Calculated properties

Formula; Symmetry; Functional; Result
SrGa2Si2O8; C2/c; r2SCAN; "strontium phonon band centre 113 cm⁻¹; gallium phonon band centre 260 cm⁻¹; silicon phonon band centre 596 cm⁻¹; oxygen phonon band centre 496 cm⁻¹"
NiGaAlO4; #74; r2SCAN+U; "phonon cutoff frequency 787 cm⁻¹; maximum ωLO(Γ) 787 cm⁻¹; average phonon frequency ⟨ω⟩ 421 cm⁻¹; θD (from mean phonon frequency) 807 K; width of the widest forbidden frequency range between phonon bands 0 cm⁻¹; zero-point energy (ZPE) 78.2 meV atom⁻¹"